First-principles data

crystal; system; method; remark; ΔE_conv [eV]
clean β-Ga2O3(010); reaction Ga* + MoF6(g) → [1 Mo in Ga's place, with 3 F adsorbed]* + GaF3(g) at a top Ga atom (originally bonded to 3 O), surface unit cell of 1.37 nm²; ωB97M-V//r²SCAN+rVV10; "not checked against measurements; the surface is metastable, as it has a lower form"; -4.32
clean (110) facet of rutile-structured SnO2; reaction Sn* + NbF5(g) → [1 Nb in Sn's place, with 1 F adsorbed]* + SnF4(g) at a top Sn atom (originally bonded to 5 O), surface unit cell of 1.29 nm²; HSE06-D3(BJ)//r²SCAN+rVV10; "not checked against measurements; sensitive to the slab's thickness"; 0.61
MgO (100) surface, no adsorbates; reaction Mg* + Al(CH3)3(g) → [1 Al in Mg's place, with 1 CH3 adsorbed]* + Mg(CH3)2(g) at a top Mg atom (originally bonded to 5 O), surface unit cell of 1.41 nm²; ωB97M-V//r²SCAN+rVV10; not checked against measurements; 1.02
bare (0001) face of alpha-phase Al2O3; reaction Al* + BF3(g) → [1 B in Al's place]* + AlF3(g) at a top Al atom (originally bonded to 3 O), surface unit cell of 1.37 nm²; HSE06-D3(BJ)//r²SCAN+rVV10; not checked against measurements; -0.18